NaYO2 (space group P63/mmc), at 10 GPa by r²SCANh → calculated Eg^dir 5.934 eV